Computed values

- orthorhombic K24Ir8O33 [Amm2, No. 38]: r2SCAN meta-GGA crystal density 4.35 g/cm^3, signed distance to the hull of all other phases (positive above) 5 meV atom⁻¹, cohesive energy of the solid 4.01 eV/atom
- tetragonal KNiGa4Ge2 [P4/mmm, No. 123]: r2SCAN meta-GGA bulk elastic modulus 64 GPa
- orthorhombic Ca2ScAlO5 [Pnma, No. 62], (001) slab: r2SCAN meta-GGA surface energy per unit area 1.35 J/m^2
- hexagonal CuBe3AlO5 [P6_3mc, No. 186]: DFT (PBEsol) crystal density 4.10 g/cm^3, signed distance to the hull of all other phases (positive above) 5 meV atom⁻¹
- orthorhombic TaGa2Si [Cmmm, No. 65], (201) slab: DFT (PBEsol) (remark: perhaps lowered by a distortion) surface energy per unit area 0.83 J/m^2
- monoclinic Ag6Re2O8TeSe [P2_1, No. 4]: HSE06 hybrid DFT computed min. direct gap 2.04 eV, computed SOC-corrected band gap 1.82 eV
- orthorhombic cadmium tin diarsenide (CdSnAs2) [Pbam, No. 55]: r2SCAN+rVV10 crystal density 5.66 g/cm^3, signed distance to the hull of all other phases (positive above) 60 meV atom⁻¹, cohesive energy of the solid 2.85 eV/atom [measured: CdSnAs2 (chalcopyrite, I-42d): density = 5.72 g/cm³]
- BaSr3Ga2Nb2O12 [Ibam]: r2SCAN meta-GGA bulk elastic modulus 176 GPa